Computed values

- tin at the (11-22)[1-100] symmetric tilt grain boundary in hcp ruthenium, solute coverage of one atom per 0.95 nm²: GGA-PBEsol (remark: the same calculation in r2SCAN missed its lab check) segregation energy from a substitutional site in bulk Ru (negative if bound) (most stable site) -0.58 eV